Computed values

[HSE06] monoclinic PuBi₂Li₃S₆ [C2/m]: calculated least direct gap = 2.58 eV